Meep, on r²SCAN with the gap of HSE06 gives delafossite RhAgO2 (R-3m) (gap: HSE06, wavelength: 248, period: 100, width: 30, height: 150) a wire grid polarizer contrast ratio at 248 nm of 44.6 dB and a 248 nm transmittance as a wire-grid polarizer of 41 %.